Ba4Br4IP in No. 8; DFT (PBEsol) (remark: doubtful: the cell and its end members may not have kept one structure); mixing energy relative to Ba4PI5 and Ba4PBr5 in the C2/m structure 4.211 meV atom⁻¹